Ga2AlPSb2 (I-4m2) | PET-MAD-S 1.6 (machine-learned potential) (remark: without LO-TO splitting) | top optical phonon: 348 cm-1
Ru₂CuAl₃ (Cmmm, No. 65), P = 5 GPa | GGA-PBEsol (remark: without LO-TO splitting) | top optical phonon: 408 cm-1